First-principles data

PBEsol on HSE06 geometries run on monoclinic HfO2 in P21/c, Ba on Hf's site next to Zr on Hf's site, charge -1, spin 1/2, about C1 symmetry, nucleus: Hf with 7 O at 2.04 to 2.21 Å, 2.16 Å from the atom with the most spin (remark: this charge is never the stable one) finished: ∫(ρ↑ − ρ↓) dV over the atom's Voronoi cell = -0.005 electrons
r²SCAN+rVV10 run on hydroxylated α-Al₂O₃(0001) with a bridging OH density of 15.3 nm⁻², band of the O-H stretch of weakly hydrogen-bonded OH bonded to two Al (the higher in wavenumber of 2 such; one mode per cell) at the reacting site before the step O-H* + O-SiMe2(NMe2)* → (O)2SiMe2* + HNMe2 (earlier: SiMe2(NMe2)2 binds at O-H and loses NMe2 as HNMe2), cell area 1.4 nm² (remark: such values missed their lab check in r2SCAN+rVV10; rough for a hydrogen-bonded group) finished: Morse-estimated fundamental ν_01 = 3704 cm^-1
RPBE on rescaled rev-vdW-DF2 geometries run on Cl in-diffusion at Si-terminated IrSi(011), b < a < c setting, 1.3 Cl/nm², from the most stable surface site to the most stable site within 2.15 Å of the surface (remark: not checked against measurements; a whole plane shifted sideways, so it may depend on the slab's size; the saddle leads to a state with a displaced host atom) finished: overall energy barrier without zero-point correction = 7.11 eV
transition-state theory on HSE06-D3(BJ)//r²SCAN+rVV10 run on amorphous SiO2 with 4.1 F per nm², ligand transfer F* + In(CH3)3 → CH3* + InF(CH3)2, which hands CH3 to a top Si atom (originally bonded to 3 O and 1 F), 1.45 nm² cell (remark: r2SCAN+rVV10 missed its lab check on barriers; one patch of a glass that a learned potential made; the surface is metastable, as it has a lower form) finished: log10 of the rate per vacant site in s⁻¹ for barrier crossing from the gas phase, 1 Torr and 150 °C = -9.7, log10 of the rate per vacant site in s⁻¹ for barrier crossing from the gas phase, 1 Torr and 250 °C = -7.9, log10 of the rate per vacant site in s⁻¹ for barrier crossing from the gas phase, 1 Torr and 350 °C = -6.7, log10(k/s⁻¹) from the adsorbed state at 150 °C = -5.9, log10(k/s⁻¹) from the adsorbed state at 250 °C = -2.7, log10(k/s⁻¹) from the adsorbed state at 350 °C = -0.5